First-principles data

| Formula | Case | Method | Remark | Thermochemical threshold energy at 0 K [eV] |
|---|---|---|---|---|
| loss of S⁻ from CoS₂ on gas-phase electron attachment to leave neutral CoS | - | PBE0-D3(BJ)//ωB97X-D3(BJ) | not checked against measurements; a ground state's spin is unsure | 0.64 |
| gas-phase dissociative ionization e⁻ + ZnH(NEtMe) → Zn(NEtMe)⁺ + H + 2 e⁻ | - | B2GP-PLYP-D3(BJ)//ωB97X-D3(BJ) | not checked against measurements | 10.58 |
| process e⁻ + Ir(CO)(NH₃) → Ir(CO)⁻ + NH₃ (DEA, gas phase) | - | PBE0-D3(BJ)//ωB97X-D3(BJ) | not checked against measurements; includes a large, rough spin-orbit shift | 0.61 |
| the gas-phase dissociative electron attachment e⁻ + BMe2(OAc) → BMe(OAc) + CH3⁻ | - | CCSD(T)//ωB97X-D3(BJ) | not checked against measurements | 3.45 |
| the gas-phase dissociative ionization e⁻ + TeCl(NMe2) → TeCl⁺ + NMe2 + 2 e⁻ | - | CCSD(T)//ωB97X-D3(BJ) | not checked against measurements | 10.88 |
| gas-phase dissociative electron attachment e⁻ + Ta(NtBu)H2 → Ta(NtBu)H⁻ + H | - | r²SCAN-D4//ωB97X-D3(BJ) | not checked against measurements | 2.33 |
| gas-phase dissociative ionization e⁻ + Hf(OMe)4(CO) → Hf(OMe)4 + CO⁺ + 2 e⁻ | - | B2GP-PLYP-D3(BJ)//ωB97X-D3(BJ) | not checked against measurements | 14.14 |
| the gas-phase dissociative ionization e⁻ + RuCl2(CO)3 → RuCl(CO)3 + Cl⁺ + 2 e⁻ | - | ωB97M-V//ωB97X-D3(BJ) | not checked against measurements | 15.87 |
| gas-phase dissociative electron attachment e⁻ + SiCl3(dmae) → SiCl3 + dmae⁻ | dmae: 2-dimethylaminoethoxo | ωB97M-V//ωB97X-D3(BJ) | not checked against measurements | 3.39 |
| process e⁻ + IrF₃(OH) → IrF₃⁻ + OH (DEA, gas phase) | - | CCSD(T)//ωB97X-D3(BJ) | not checked against measurements; a ground state's spin is unsure | 0.21 |
| gas-phase ion-pair formation e⁻ + LaMe → La⁺ + CH3⁻ + e⁻ | - | CCSD(T)//ωB97X-D3(BJ) | not checked against measurements; an atom's spin-orbit lowering may be too small | 8.27 |
| gas-phase dissociative electron attachment e⁻ + MoCpBr → MoBr + Cp⁻ | - | r²SCAN-D4//ωB97X-D3(BJ) | not checked against measurements | 1.86 |
| gas-phase reaction e + InF₃(C₂H₄) → C₂H₄⁺ + InF₃ + 2e | - | B2GP-PLYP-D3(BJ)//ωB97X-D3(BJ) | not checked against measurements | 11.07 |
| gas-phase dissociative electron attachment e⁻ + MoCl5(NHMe2) → MoCl4(NHMe2) + Cl⁻ | - | ωB97M-V//ωB97X-D3(BJ) | not checked against measurements | -1.99 |
| the gas-phase dissociative ionization e⁻ + Si(OH)(OEt) → Si(OEt) + OH⁺ + 2 e⁻ | - | ωB97M-V//ωB97X-D3(BJ) | not checked against measurements | 18.35 |
| ion-pair production in the gas phase (e + YHCl₂ → YHCl⁺ + Cl⁻ + e) | - | r²SCAN-D4//ωB97X-D3(BJ) | not checked against measurements | 8.15 |
| gas-phase EI fragmentation pathway Ru(C₂H₄)(CO)₂ + e⁻ → [Ru(CO)₂]⁺ + C₂H₄ + 2e⁻ | - | CCSD(T)//ωB97X-D3(BJ) | not checked against measurements; a large triples correction | 9.16 |
| the gas-phase dissociative ionization e⁻ + InMe2(AsH3) → InMe(AsH3) + CH3⁺ + 2 e⁻ | - | r²SCAN-D4//ωB97X-D3(BJ) | not checked against measurements | 11.29 |
| the gas-phase dissociative ionization e⁻ + Ge(OH)2 → Ge(OH)⁺ + OH + 2 e⁻ | - | PBE0-D3(BJ)//ωB97X-D3(BJ) | not checked against measurements | 11.32 |
| gas-phase dissociative ionization e⁻ + Li(dmae) → Li⁺ + dmae + 2 e⁻ | dmae: 2-dimethylaminoethoxo | PBE0-D3(BJ)//ωB97X-D3(BJ) | not checked against measurements | 9.49 |
| gas-phase EI fragmentation pathway RuH₂F + e⁻ → RuH₂ + F⁺ + 2e⁻ | - | ωB97M-V//ωB97X-D3(BJ) | not checked against measurements; a species has a lower, rearranged form | 21.63 |
| the gas-phase dissociative ionization e⁻ + WF2Cl3 → WF2Cl2⁺ + Cl + 2 e⁻ | - | r²SCAN-D4//ωB97X-D3(BJ) | not checked against measurements | 11.60 |
| electron-impact ion-pair formation of Al⁺ and Cl⁻ from gas-phase AlCl | - | B2GP-PLYP-D3(BJ)//ωB97X-D3(BJ) | not checked against measurements | 7.52 |
| gas-phase dissociative ionization e⁻ + Zn(NHtBu)2 → Zn(NHtBu) + NHtBu⁺ (rearranged) + 2 e⁻ | - | B2GP-PLYP-D3(BJ)//ωB97X-D3(BJ) | not checked against measurements | 8.35 |
| loss of Cl⁻ from AsFCl on gas-phase electron attachment to leave neutral AsF | - | PBE0-D3(BJ)//ωB97X-D3(BJ) | not checked against measurements | -0.17 |
| gas-phase dissociative electron attachment e⁻ + AcOMe → CH3OC(O)CH2⁻ + H | parent molecule: methyl acetate | CCSD(T)//ωB97X-D3(BJ) | not checked against measurements | 2.55 |
| fragmentation of a free PH molecule into atomic phosphorus and the H⁻ anion upon electron capture | - | r²SCAN-D4//ωB97X-D3(BJ) | not checked against measurements | 2.43 |
| gas-phase EI fragmentation pathway OsO₃ + e⁻ → OsO₂ + O⁺ + 2e⁻ | - | r²SCAN-D4//ωB97X-D3(BJ) | not checked against measurements | 20.07 |
| gas-phase dissociative electron attachment e⁻ + GeMe(OH)2 → Ge(OH)2⁻ + CH3 | - | B2GP-PLYP-D3(BJ)//ωB97X-D3(BJ) | not checked against measurements | 0.92 |
| reaction GaOI(g) + e⁻ → GaO⁻(g) + I(g) | - | PBE0-D3(BJ)//ωB97X-D3(BJ) | not checked against measurements | 0.14 |
| ion-pair process e⁻ + Si(CF₃)F₂ → [SiF₂]⁻ + [CF₃]⁺ + e⁻ (gas phase) | - | PBE0-D3(BJ)//ωB97X-D3(BJ) | not checked against measurements | 10.11 |
| the gas-phase dissociative ionization e⁻ + SnCl3(NMe2) → SnCl3 + NMe2⁺ + 2 e⁻ | - | PBE0-D3(BJ)//ωB97X-D3(BJ) | not checked against measurements; a ground state's spin is unsure; the ion is taken intact, though it has a lower isomer | 11.01 |